Formula, Symmetry, System, Theory, Result
hexagonal AuZn5, P-62m, at 2.5 GPa, DFT-HSE06, density of states N(E) averaged over approximately E_F ± 0.2 eV 0.140 states/eV per atom
monoclinic AlIn2N5Sc2, C2/m, -, DFT-r2SCAN, calculated E_g^dir 2.043 eV
cubic Cd3MgSe4, P-43m, -, DFT-r2SCAN, softest optical mode frequency at q = 0 (negative if unstable) 43.14 cm^-1; isotropic average of the lattice thermal conductivity tensor at room temperature 5.807 W/(m·K); directionally averaged lattice thermal conductivity at room temperature without isotope scattering 5.918 W/(m·K)
orthorhombic Cd3STe2, Imm2, -, BEEF-vdW, E_f -0.5 eV atom⁻¹